Task: estimate the r2SCAN meta-GGA result for N replacing O, with added F, close to the interface of the a-SiO2/a-InGaZnO4 heterostructure, model no. 2 (at a depth of 1.5 Å in amorphous InGaZnO4 from interface 1) (remark: one site in one model; not checked against measurements).
Answer: binding energy (positive if bound) relative to interstitial F 7.0 Å into the amorphous InGaZnO4 (Fermi level at the CBM of amorphous InGaZnO4) 0.49 eV